Simulation summary

compound, system, method, remark, energy of reaction with all species adsorbed separately [eV]
reaction Ru(Me-amd)2* + O* → Ru(Me-amd)* + CH3NC(CH3)(O)NCH3* on Ru(10-11), "Me-amd: N,N'-dimethylacetamidinate", rev-vdW-DF2, this method puts whole depositions too far uphill, 1.27
"F-transfer step from adsorbed AlF2 to the Mo(111) surface, AlF2* → AlF* + F*", -, r2SCAN+rVV10//rev-vdW-DF2, this method puts whole depositions too far uphill, 0.50